DFT results

r2SCAN+rVV10 run on bare monoclinic HfO2(-111), surface Hf atom (bonded to 6 O, and to Cl of the adsorbate; 1.3 Å below the adsorbate-free surface's top heavy atom) beside intact adsorbed AlMe2Cl, coverage 0.76 per nm² finished: min. Hf-O bond distance = 2.08 Å, longest Hf-O bond distance = 2.19 Å, substrate–adsorbate bond distance d(Hf–Cl) = 2.68 Å